Computed values

1. tetragonal BaAu<sub>2</sub>Zn<sub>2</sub> (I4/mmm): HSE06 lowest optical phonon at the zone centre (negative if imaginary) 55.04 cm⁻¹
2. orthorhombic SnSi<sub>11</sub> (Pmm2): HSE06 theoretical smallest direct gap 0.882 eV
3. PbO2 (I41/amd): SevenNet-l3i5 (machine-learned potential) formation energy -0.77 eV per atom; vs experiment: PbO2 (β, P42/mnm): formation enthalpy -66.12 kcal/mol (298 K)
4. monoclinic Rb<sub>4</sub>AuHCl<sub>2</sub> (P2/m): MACE-MPA-0 (machine-learned potential) (remark: without LO-TO splitting) highest zone-center phonon 462 cm⁻¹
5. orthorhombic GaAl<sub>2</sub>P<sub>3</sub> (Pmn2<sub>1</sub>): PET-OMat-S (machine-learned potential) formation energy -0.56 eV per atom
6. monoclinic KAuICl (Cm): PBEsol static dielectric constant 4.1
7. trigonal Cd<sub>5</sub>Hg<sub>3</sub>S<sub>8</sub> (P3m1): Stillinger-Weber (force field) shear modulus (Hill average) 34.27 GPa, Young's modulus (Hill average) 87.20 GPa, elastic constant C11 112.0 GPa, elastic constant C12 41.17 GPa, elastic constant C13 37.65 GPa, elastic constant C33 117.2 GPa
8. rhombohedral CrFeF<sub>6</sub> (R-3): r²SCAN (remark: not the ground state) volume 12.3 Å³ per atom